Calculated properties

1. SrSc2O4 in Fd-3m: HSE06 calculated least direct gap 5.73 eV
2. corundum-type Mg4Nb2O9(0001) surface: r²SCAN ionization potential 5.70 eV